Simulation summary

Q: What does DFT (r2SCAN) give for a P atom occupying a C lattice site in V₄In₂CN [P-3m1] (1 in 4)?
A: The a-axis length is 3.098 angstrom, the c-axis lattice parameter is 13.20 angstrom, the avg. dopant–NN distance (6 neighbors) is 2.237 angstrom and the ΔV/V (per-atom volumes) is 4.460 %.

Q: What does DFT (PBEsol) give for BaBe₂N₂ (101) [I4/mcm] (9.3 Å film)?
A: The E_vac − E_VBM is 3.27 eV.